ordered Cd3As1.5P0.5 in No. 166; MACE-MPA-0 (machine-learned potential); cell volume per atom 26.4 Å³/atom